TiSi2O6 [C222], uniaxial [010] strain of -2.4%, laterally clamped; DFT (r2SCAN); energy relative to the unstrained cell 4.592 meV/atom; uniaxial stress, positive in tension -3.489 GPa
Sn2CSi5 [Cmm2], uniaxial strain ε = -1.5% along [010]; DFT (r2SCAN); energy relative to the unstrained cell 2.174 meV/atom; uniaxial stress, positive in tension -2.218 GPa